Relaxed structures from a DFT study of Mg on B's site next to Mg on B's site in BN (F-43m)

They can include metastable forms and reference structures, such as a clean host or a free molecule. Learned potentials proposed many of the starting structures, and made any amorphous part.

A periodic cell (B126Mg2N128, net moment 2 μB), relaxed in DD-r2SCAN (22.4% exact exchange):
256
Lattice="-7.1836 7.1836 7.1836 7.1836 -7.1836 7.1836 7.1836 7.1836 -7.1836" pbc="T T T"
N 6.283 8.079 -6.283
B 7.194 5.399 -5.396
B 5.388 7.182 -5.385
N 4.493 4.486 -4.479
N 8.122 4.527 -4.498
N 6.285 6.284 -4.488
N 4.492 8.079 -4.487
B 7.234 3.626 -3.623
B 5.389 5.391 -3.588
B 3.594 7.186 -3.587
B 7.179 7.185 -3.587
B 5.385 8.979 -3.591
N 8.137 2.731 -2.701
N 6.286 4.492 -2.694
N 4.488 6.287 -2.688
N 6.281 8.081 -2.694
N 4.488 9.875 -2.699
N 4.273 2.904 -2.478
B 7.296 1.821 -1.769
B 9.007 3.61 -1.798
B 3.579 5.414 -1.783
B 7.188 5.392 -1.797
B 5.387 7.187 -1.796
B 3.595 8.982 -1.802
B 3.497 1.825 -1.714
B 5.395 3.641 -1.748
N 8.136 0.892 -0.862
N 6.285 2.698 -0.9
N 9.889 2.693 -0.899
N 2.612 2.754 -0.852
N 4.471 4.528 -0.86
N 8.082 4.489 -0.904
N 2.687 6.297 -0.892
N 6.281 6.288 -0.901
N 4.493 8.083 -0.901
N 2.702 9.877 -0.91
N 4.328 1.067 -0.756
B 3.554 0.036 0.028
B 7.23 -0.032 0.036
B 10.785 -0.004 0.005
B 14.364 0.001 0
B 1.757 1.8 0.031
B 5.349 1.831 0.033
B 9.005 1.794 0.016
B 12.57 1.79 -0.002
B 3.568 3.619 0.037
B 7.186 3.594 0.002
B 10.778 3.583 -0.009
B 1.784 5.4 0.007
B 5.393 5.408 0.018
B 8.972 5.383 -0.01
B 3.598 7.193 -0.001
B 7.176 7.184 -0.009
B 1.813 8.985 -0.017
N 0.899 -0.891 0.895
N 4.497 -0.887 0.89
N 8.125 -0.906 0.937
N 11.678 -0.901 0.902
N 2.653 0.908 0.935
N 6.282 0.897 0.895
N 9.893 0.894 0.908
N 0.877 2.702 0.914
N 4.478 2.736 0.937
N 8.079 2.688 0.895
N 11.674 2.681 0.888
N 2.68 4.508 0.915
N 6.281 4.492 0.899
N 9.864 4.471 0.879
N 0.897 6.291 0.899
N 4.491 6.294 0.904
N 8.058 6.278 0.878
N -0.899 8.084 0.899
N 2.709 8.085 0.887
N 0.934 9.885 0.864
B 3.601 -1.786 1.787
B 7.192 -1.803 1.807
B 10.781 -1.798 1.799
B 1.782 0.006 1.811
B 5.388 0.003 1.791
B 8.997 -0.004 1.811
B -0.012 1.795 1.808
B 3.578 1.807 1.813
B 7.179 1.792 1.792
B 10.78 1.79 1.796
B 1.785 3.596 1.809
B 5.381 3.606 1.813
B 8.97 3.581 1.79
B -0.006 5.388 1.798
B 3.595 5.396 1.806
B 7.174 5.383 1.791
B 1.819 7.185 1.779
B 5.391 7.189 1.799
B 0.038 9.003 1.765
B 3.603 8.984 1.788
B -1.759 10.791 1.772
B 1.817 10.789 1.78
N -0.745 10.003 2.58
N 4.495 -2.69 2.69
N 8.084 -2.697 2.702
N 2.703 -0.887 2.693
N 6.287 -0.897 2.692
N 9.887 -0.898 2.705
N 0.886 0.898 2.706
N 4.488 0.903 2.694
N 8.08 0.896 2.693
N -0.903 2.691 2.696
N 2.687 2.699 2.705
N 6.279 2.69 2.694
N 9.869 2.681 2.686
N 0.897 4.49 2.699
N 4.491 4.499 2.705
N 8.057 4.469 2.685
N -0.9 6.285 2.694
N 2.705 6.286 2.694
N 6.283 6.285 2.693
N 0.948 8.088 2.66
N 4.494 8.084 2.693
N 2.711 9.886 2.684
B 3.603 -3.585 3.587
B 7.179 -3.592 3.595
B 10.721 -3.545 3.591
B 1.816 -1.779 3.586
B 5.388 -1.792 3.589
B 8.961 -1.776 3.59
B 3.595 0.005 3.59
B 7.177 0.005 3.589
B 1.79 1.796 3.599
B 5.385 1.794 3.591
B 8.973 1.791 3.589
B -0.004 3.593 3.597
B 3.597 3.59 3.599
B 7.172 3.58 3.589
B 10.763 3.575 3.578
B -1.835 5.354 3.555
B 1.819 5.37 3.594
B 5.389 5.39 3.597
B 8.944 5.358 3.573
B 0.098 7.154 3.565
B 3.601 7.183 3.592
B 7.18 7.181 3.591
Mg -1.89 9.017 3.609
B 1.828 8.989 3.58
N -2.859 6.132 4.314
N 8.071 -4.484 4.495
N 2.71 -2.683 4.485
N 6.283 -2.691 4.488
N 9.836 -2.654 4.508
N 0.898 -0.897 4.488
N 4.493 -0.895 4.487
N 8.072 -0.888 4.49
N 2.694 0.897 4.489
N 6.281 0.897 4.489
N 9.876 0.898 4.489
N 0.898 2.691 4.492
N 4.493 2.69 4.491
N 8.069 2.68 4.488
N 9.834 4.447 4.477
N -0.899 4.487 4.492
N 2.709 4.478 4.493
N 6.283 4.487 4.49
N 0.949 6.251 4.496
N 4.494 6.286 4.493
N 8.071 6.28 4.485
N -0.55 8.091 4.491
N 2.707 8.081 4.489
B -3.629 5.356 5.337
B 7.177 -5.387 5.391
B 5.387 -3.594 5.383
B 8.934 -3.564 5.403
B 3.598 -1.794 5.381
B 7.17 -1.784 5.388
B 1.793 0 5.383
B 5.386 0.001 5.387
B 8.973 0.009 5.387
B -0.004 1.796 5.384
B 3.597 1.789 5.389
B 7.178 1.792 5.386
B -1.794 3.594 5.383
B 1.816 3.572 5.393
B 5.39 3.588 5.389
B 8.966 3.576 5.377
B 0.046 5.348 5.418
B 3.602 5.38 5.391
B 7.182 5.387 5.384
Mg -1.854 7.138 5.413
B 1.826 7.172 5.397
B 5.39 7.184 5.387
B 3.6 8.979 5.387
N 8.071 -6.282 6.291
N 6.282 -4.49 6.286
N 4.491 -2.703 6.275
N 8.058 -2.674 6.294
N 2.688 -0.904 6.274
N 6.281 -0.895 6.284
N 0.887 0.897 6.274
N 4.49 0.892 6.284
N 8.081 0.9 6.284
N -0.896 2.692 6.285
N 2.705 2.68 6.286
N 6.287 2.692 6.285
N 0.942 4.448 6.294
N -2.686 4.494 6.273
N 4.495 4.485 6.288
N 8.082 4.491 6.277
N -4.495 6.292 6.276
N 2.711 6.276 6.294
N 6.285 6.29 6.281
N 4.494 8.078 6.285
N -0.722 6.15 6.42
B 7.169 -3.587 7.191
B 5.381 -1.809 7.17
B 3.582 -0.013 7.168
B 7.18 0.004 7.185
B -1.793 1.799 7.181
B 1.785 1.786 7.168
B 5.391 1.791 7.185
B -3.582 3.6 7.172
B 0.011 3.577 7.191
B 3.602 3.58 7.189
B 7.194 3.598 7.17
B -5.384 5.394 7.174
B -1.757 5.365 7.202
B 1.816 5.372 7.196
B 5.393 5.394 7.175
N 4.48 -0.937 8.045
N 2.653 0.886 8.042
N 6.28 -2.696 8.08
N -0.899 0.899 8.08
N -2.688 2.696 8.077
N 0.901 2.684 8.085
N 4.497 2.681 8.086
N -4.477 4.5 8.07
N -0.889 4.461 8.109
N 2.707 4.479 8.091
N 6.293 4.514 8.057
B 3.558 1.746 8.945
B 5.38 -3.609 8.965
B 3.568 -1.825 8.952
B 1.761 -0.019 8.952
B 5.355 -0.032 8.953
B -0.001 1.792 8.982
B -1.79 3.583 8.987
B 1.796 3.586 8.981
N 4.328 0.736 9.736
N 4.479 -2.737 9.834
N 2.606 -0.948 9.826
N 0.89 0.894 9.874
N -0.898 2.688 9.884
N 2.689 2.688 9.885
B 3.514 -0.088 10.693
B -1.793 1.794 10.777
B 1.785 1.792 10.78
N -0.899 0.898 11.674
N 2.674 0.899 11.675
N -2.69 2.693 11.67
B 1.786 -0.004 12.57

A periodic cell (B126Mg2N128, charge -1, net moment 1 μB), relaxed in DD-r2SCAN (22.4% exact exchange):
256
Lattice="-7.1836 7.1836 7.1836 7.1836 -7.1836 7.1836 7.1836 7.1836 -7.1836" pbc="T T T"
N 6.285 8.079 -6.283
B 7.195 5.378 -5.373
N 4.495 4.495 -4.492
N 8.084 4.486 -4.479
N 6.287 6.286 -4.488
N 4.488 8.087 -4.488
B 3.602 3.6 -3.597
B 7.183 3.59 -3.586
B 5.39 5.391 -3.593
B 3.595 7.19 -3.594
B 7.178 7.187 -3.59
B 5.385 8.978 -3.592
B 10.74 3.618 -3.541
N 8.07 2.699 -2.688
N 2.71 4.502 -2.698
N 6.283 4.493 -2.694
N 9.834 4.531 -2.68
N 4.492 6.289 -2.695
N 2.693 8.082 -2.693
N 6.28 8.082 -2.693
N 11.511 2.846 -2.519
B 3.599 1.796 -1.796
B 7.181 1.798 -1.793
B 1.819 3.61 -1.798
B 5.387 3.59 -1.8
B 8.943 3.619 -1.776
B 3.596 5.389 -1.802
B 7.172 5.399 -1.792
B 5.385 7.185 -1.795
B 3.595 8.973 -1.793
B 1.815 10.757 -1.788
B 10.696 1.875 -1.716
N 0.953 0.891 -0.86
N 8.07 0.904 -0.892
N 2.705 2.693 -0.898
N 6.281 2.695 -0.897
N 4.49 4.48 -0.91
N 8.055 4.511 -0.888
N 2.686 6.279 -0.91
N 6.279 6.29 -0.899
N 4.488 8.076 -0.899
N 2.704 9.864 -0.896
N 0.94 11.633 -0.888
N 9.788 2.746 -0.846
N 11.51 1.072 -0.745
B 0.043 -0.031 0.037
B 3.602 -0.005 0.008
B 7.183 0.005 -0.001
B 10.74 0.05 0.027
B 1.819 1.793 0.019
B 5.387 1.792 -0.002
B 8.943 1.816 0.028
B 12.531 1.831 0.031
B 3.592 3.583 -0.008
B 7.17 3.599 0.008
B 1.784 5.381 -0.012
B 5.379 5.374 -0.014
B 3.579 7.17 -0.014
B 1.783 8.968 -0.013
B 5.389 8.976 0.005
B 0.011 10.761 0.01
B 3.602 10.763 0.01
N 0.94 -0.908 0.939
N 4.495 -0.901 0.903
N 8.084 -0.888 0.894
N 11.681 -0.885 0.893
N 2.71 0.893 0.91
N 6.283 0.898 0.901
N 9.834 0.911 0.94
N 0.896 2.687 0.897
N 4.49 2.681 0.889
N 8.055 2.703 0.92
N 2.678 4.471 0.879
N 6.278 4.488 0.897
N 4.478 6.242 0.856
N 0.872 6.277 0.877
N 2.65 8.068 0.858
N 0.9 9.868 0.903
N 4.497 9.865 0.904
N -0.889 11.646 0.926
B 3.602 -1.806 1.809
B 7.195 -1.782 1.787
B 10.786 -1.783 1.787
B 1.815 -0.007 1.815
B 5.39 -0.002 1.8
B 8.967 0.012 1.81
B 12.573 0.004 1.792
B -0.005 1.79 1.794
B 3.596 1.789 1.798
B 7.172 1.799 1.808
B 10.762 1.81 1.811
B -1.805 3.606 1.811
B 1.784 3.58 1.789
B 5.379 3.577 1.783
B 8.967 3.599 1.809
B -0.014 5.38 1.789
B 3.565 5.36 1.768
B 7.177 5.39 1.799
B 5.348 7.149 1.766
B -1.796 7.188 1.799
B 1.759 7.164 1.769
B 3.556 8.93 1.77
B -0.001 8.974 1.798
B -1.789 10.768 1.804
B 1.803 10.764 1.808
N 4.327 7.908 2.543
N 2.605 6.234 2.643
N 4.497 -2.699 2.707
N 8.124 -2.654 2.685
N 2.704 -0.899 2.708
N 6.287 -0.897 2.695
N 9.888 -0.884 2.694
N 0.898 0.895 2.696
N 4.492 0.896 2.698
N 8.069 0.9 2.707
N -0.905 2.69 2.696
N 2.686 2.681 2.687
N 6.279 2.692 2.698
N 9.87 2.701 2.707
N 4.478 4.448 2.651
N -2.694 4.5 2.707
N 0.872 4.469 2.685
N 8.079 4.492 2.701
N -0.902 6.285 2.694
N 6.285 6.285 2.693
N -2.69 8.085 2.695
N 0.887 8.076 2.689
N -0.899 9.872 2.7
N 2.69 9.868 2.704
B 3.513 7.104 3.513
B 7.226 -3.556 3.561
B 1.783 -1.782 3.604
B 5.389 -1.8 3.596
B 8.998 -1.777 3.585
B 3.595 -0.002 3.599
B 7.178 0.001 3.596
B 1.79 1.79 3.591
B 5.385 1.796 3.594
B 8.974 1.798 3.599
B -3.587 3.59 3.599
B -0.012 3.58 3.589
B 3.579 3.577 3.579
B 7.179 3.595 3.598
B -1.796 5.39 3.597
B 1.759 5.361 3.573
B 5.348 5.358 3.557
B -3.584 7.184 3.593
B -0.003 7.181 3.59
B -1.793 8.978 3.594
B 1.792 8.974 3.598
Mg 5.322 8.995 3.577
N 4.327 6.134 4.316
N 8.136 -4.452 4.483
N 6.285 -2.692 4.488
N 0.885 -0.885 4.492
N 4.488 -0.896 4.496
N 8.081 -0.896 4.487
N 2.693 0.898 4.49
N 6.28 0.898 4.49
N -2.692 2.69 4.492
N 0.885 2.681 4.489
N 4.488 2.692 4.485
N 8.081 2.692 4.493
N 2.65 4.449 4.477
N -4.474 4.478 4.495
N -0.901 4.487 4.491
N 6.285 4.488 4.493
N -2.69 6.286 4.494
N 0.887 6.281 4.485
N -4.477 8.082 4.49
N -0.9 8.082 4.49
N 2.674 8.082 4.49
N -2.69 9.877 4.487
B 3.556 5.362 5.339
B 7.29 -5.358 5.417
B 5.348 -3.561 5.423
B 3.579 -1.781 5.402
B 7.179 -1.799 5.383
B 1.79 0.006 5.39
B 5.385 0 5.387
B 8.974 -0.001 5.382
B -0.005 1.793 5.387
B 3.595 1.798 5.382
B 7.178 1.795 5.385
B -1.794 3.589 5.39
B 1.783 3.578 5.377
B 5.389 3.596 5.385
B -3.582 5.38 5.394
B -0.001 5.39 5.383
B 7.226 5.352 5.42
B -5.358 7.172 5.4
B -1.793 7.185 5.387
B 1.792 7.19 5.382
Mg 5.322 7.168 5.404
N 6.285 -4.488 6.288
N 4.478 -2.651 6.33
N 8.079 -2.695 6.279
N 2.686 -0.885 6.293
N 6.279 -0.896 6.282
N 0.898 0.901 6.284
N 4.492 0.9 6.283
N 8.069 0.896 6.274
N -0.896 2.694 6.285
N 2.704 2.695 6.273
N 6.287 2.693 6.286
N -2.688 4.485 6.289
N 0.9 4.494 6.276
N 4.497 4.495 6.274
N -4.472 6.275 6.297
N -0.899 6.292 6.28
N 2.69 6.296 6.276
N -2.69 8.078 6.286
N 6.453 6.158 6.414
B 3.565 -3.564 7.212
B 7.177 -3.594 7.182
B 1.784 -1.784 7.191
B 5.379 -1.781 7.198
B -0.005 0.006 7.187
B 3.596 0.007 7.183
B 7.172 -0.003 7.173
B 1.815 1.803 7.165
B 5.39 1.798 7.181
B 0.011 3.601 7.17
B 3.602 3.602 7.171
B -5.366 5.371 7.201
B -1.789 5.396 7.177
B 1.803 5.399 7.173
B 5.426 5.371 7.201
N 0.94 2.704 8.042
N 4.478 -4.446 8.125
N 2.678 -2.674 8.102
N 6.278 -2.692 8.084
N 0.896 -0.891 8.084
N 4.49 -0.885 8.092
N -0.899 0.901 8.08
N 2.71 0.903 8.071
N 6.283 0.899 8.079
N 4.495 2.697 8.078
N -4.475 4.477 8.095
N -0.889 4.517 8.055
N 2.708 4.503 8.07
B 0.043 1.828 8.944
B 3.592 -1.787 8.989
B 1.819 0.003 8.962
B 3.602 1.801 8.972
B -1.758 3.609 8.963
B 1.817 3.609 8.963
N 0.953 0.905 9.84
N -0.731 2.821 9.751
N 2.705 -0.897 9.879
N 2.712 2.704 9.868
B 0.107 -0.029 10.747
B 1.819 -1.814 10.779
B 1.826 1.807 10.765
N 0.953 -0.936 11.681
N -0.53 0.898 11.674

A periodic cell (B126Mg2N128, charge -2), relaxed in DD-r2SCAN (22.4% exact exchange):
256
Lattice="-7.1836 7.1836 7.1836 7.1836 -7.1836 7.1836 7.1836 7.1836 -7.1836" pbc="T T T"
B 5.398 7.169 -5.375
N 6.288 6.277 -4.487
N 4.499 8.06 -4.465
B 3.591 3.595 -3.588
B 5.395 5.38 -3.587
B 3.596 7.172 -3.581
N 2.693 4.49 -2.69
N 6.283 4.486 -2.694
N 4.488 6.282 -2.688
N 2.694 8.079 -2.693
B 3.594 1.799 -1.8
B 10.807 1.775 -1.759
B 1.794 3.593 -1.795
B 5.394 3.595 -1.8
Mg 8.956 3.568 -1.775
B 3.592 5.387 -1.795
B 7.162 5.42 -1.759
B 5.374 7.197 -1.787
B 3.586 8.982 -1.795
B 1.798 10.778 -1.799
N 2.695 2.698 -0.902
N 6.287 2.704 -0.908
N 0.9 4.483 -0.898
N 4.487 4.496 -0.898
N 2.691 6.281 -0.902
N 6.243 6.328 -0.885
N 4.476 8.092 -0.899
N 2.69 9.878 -0.902
N 10.041 2.546 -0.738
N 7.933 4.654 -0.738
B 1.804 1.796 -0.005
B 5.398 1.81 -0.014
B 9.028 1.773 0.028
B 0.013 3.577 0.011
B 3.595 3.599 -0.006
B 7.16 3.641 0.028
B 1.792 5.38 -0.006
B 5.374 5.402 0.011
B 3.582 7.183 -0.005
B 1.788 8.972 -0.009
N -0.878 0.877 0.914
N 2.699 0.912 0.879
N 6.3 0.912 0.88
N 9.891 0.857 0.939
N 0.911 2.686 0.905
N 4.49 2.709 0.885
N 8.091 2.704 0.901
N -0.858 4.476 0.939
N 2.693 4.49 0.897
N 6.244 4.504 0.939
N 0.896 6.27 0.885
N 4.476 6.293 0.905
N 2.687 8.067 0.879
N 0.885 9.865 0.877
B 1.808 0.01 1.778
B 5.405 0.018 1.772
B 8.992 -0.012 1.805
B 0.014 1.785 1.809
B 3.601 1.814 1.775
B 7.196 1.809 1.785
B 10.795 1.769 1.828
B -1.77 3.571 1.828
B 1.802 3.589 1.801
B 5.375 3.605 1.805
B 8.985 3.598 1.795
B 0.012 5.375 1.805
B 3.585 5.391 1.801
B 7.157 5.408 1.828
B 1.785 7.165 1.775
B 5.372 7.194 1.809
B -0.019 8.961 1.772
B 3.578 8.969 1.778
B 1.783 10.763 1.778
B -0.011 12.558 1.778
N 2.703 -0.857 2.636
N 6.331 -0.885 2.647
N 4.503 0.943 2.647
N 0.884 8.036 2.647
N 2.684 9.836 2.636
N -0.944 9.864 2.647
N 0.856 11.664 2.636
N 8.083 -2.69 2.693
N 9.88 -0.911 2.705
N 0.906 0.895 2.697
N 8.094 0.904 2.689
N -0.877 2.684 2.718
N 2.697 2.696 2.693
N 6.291 2.707 2.689
N 9.884 2.689 2.703
N -2.69 4.483 2.703
N 0.91 4.487 2.705
N 4.477 4.492 2.705
N 8.076 4.497 2.703
N -0.905 6.272 2.689
N 2.689 6.283 2.693
N 6.264 6.296 2.719
N 4.48 8.084 2.697
B 1.806 -1.807 3.513
B 5.416 -1.758 3.548
B 3.629 0.029 3.548
B 1.757 8.95 3.548
B -0.03 10.737 3.548
B 7.176 -3.584 3.597
B 8.979 -1.799 3.595
B 0.01 -0.011 3.603
B 7.198 0.012 3.576
B -1.788 1.787 3.605
B 1.803 1.788 3.597
B 5.399 1.811 3.576
B 8.986 1.799 3.59
B -3.59 3.589 3.593
B 0.011 3.587 3.603
B 3.588 3.592 3.595
B 7.186 3.598 3.59
B -1.8 5.381 3.59
B 1.798 5.387 3.595
B 5.376 5.392 3.603
B -0.013 7.168 3.576
B 3.583 7.191 3.597
B -1.812 8.967 3.576
N 2.693 -2.694 4.169
N 4.644 -0.743 4.324
N 0.743 9.723 4.324
N 4.492 -4.493 4.496
N 8.082 -4.486 4.496
N 6.287 -2.69 4.49
N 0.895 -0.895 4.496
N 8.083 -0.897 4.486
N -0.9 0.9 4.497
N 2.697 0.9 4.49
N 6.324 0.937 4.478
N -2.694 2.693 4.493
N 0.901 2.695 4.496
N 4.49 2.696 4.486
N 8.091 2.704 4.488
N -4.49 4.49 4.49
N -0.896 4.489 4.491
N 2.693 4.49 4.494
N 6.283 4.49 4.491
N -2.704 6.276 4.488
N 0.897 6.283 4.486
N 4.485 6.284 4.496
N -0.938 8.042 4.478
N -4.491 8.084 4.491
N 2.689 8.079 4.49
N -2.697 9.877 4.486
B 5.412 0.025 5.338
B -0.025 8.955 5.338
B 5.408 -3.624 5.425
Mg 3.614 -1.773 5.408
B 7.176 -1.8 5.383
B 1.763 0.02 5.425
B 8.976 -0.003 5.384
B -0.014 1.809 5.397
B 3.587 1.789 5.383
B 7.195 1.808 5.377
B -1.8 3.596 5.389
B 1.796 3.591 5.389
B 5.384 3.589 5.384
B -3.595 5.385 5.385
B 0.002 5.39 5.384
B 3.59 5.388 5.389
B 7.186 5.383 5.389
B -5.384 7.181 5.389
B -1.808 7.172 5.377
B 1.799 7.19 5.383
B 5.4 7.171 5.397
N 6.327 -4.532 6.298
N 6.283 -0.908 6.276
N 0.855 0.94 6.298
N 4.479 0.896 6.276
N 8.079 0.894 6.278
N -0.909 2.707 6.285
N 2.687 2.696 6.286
N 6.281 2.692 6.278
N -2.695 4.493 6.281
N 0.901 4.492 6.281
N 4.485 4.488 6.281
N 8.082 4.486 6.281
N -4.487 6.285 6.281
N -0.895 6.287 6.278
N 2.699 6.283 6.286
N 6.295 6.273 6.285
N 4.532 8.039 6.298
N -6.273 8.071 6.285
N -2.693 8.086 6.278
N 0.908 8.083 6.276
N 4.637 -2.859 6.446
N 2.529 -0.75 6.446
B 5.415 -5.415 7.208
B 5.41 -1.845 7.212
B -0.028 0.027 7.208
B 3.542 0.022 7.212
B 7.172 -0.014 7.169
B -1.808 1.807 7.186
B 1.78 1.809 7.195
B 5.373 1.785 7.169
B -3.595 3.594 7.181
B 0 3.6 7.179
B 3.584 3.588 7.178
B 7.176 3.585 7.174
B -5.386 5.385 7.181
B -1.789 5.394 7.174
B 1.802 5.391 7.178
B 5.387 5.379 7.179
B -7.173 7.172 7.186
B -3.586 7.191 7.174
B 0.013 7.194 7.169
B 3.606 7.17 7.195
B 3.664 -3.664 7.251
B 1.723 -1.724 7.251
N 2.693 -2.694 8.101
N 4.479 -0.908 8.084
N -0.919 0.918 8.097
N 2.679 0.939 8.123
N 6.271 0.883 8.063
N -2.697 2.696 8.071
N 0.89 2.707 8.089
N 4.474 2.692 8.069
N -4.49 4.49 8.069
N -0.884 4.496 8.063
N 2.693 4.49 8.081
N 6.271 4.484 8.063
N -6.284 6.283 8.071
N -2.682 6.298 8.061
N 0.913 6.287 8.069
N 4.497 6.272 8.089
N 4.54 -4.54 8.166
N 0.847 -0.848 8.166
B 3.585 -1.803 8.978
B 1.775 0.026 9.012
B 5.374 -0.013 8.969
B -0.011 1.811 8.993
B 3.578 1.808 8.989
B -1.786 3.604 8.962
B 1.792 3.598 8.985
B 5.369 3.582 8.959
B -3.58 5.4 8.962
B 0.017 5.397 8.959
B 3.594 5.381 8.985
N -2.653 4.499 9.82
N 2.686 -0.894 9.886
N 0.887 0.919 9.902
N 4.476 0.892 9.872
N -0.901 2.702 9.88
N 2.691 2.706 9.889
N 4.487 4.486 9.876
B -3.603 3.602 10.697
B 1.793 -1.794 10.776
B -0.01 0.009 10.789
B 3.584 -0.004 10.773
B -1.807 1.806 10.786
B 1.791 1.807 10.786
N 0.897 -0.897 11.677
N -0.897 0.896 11.681
B 0.012 1.783 12.58
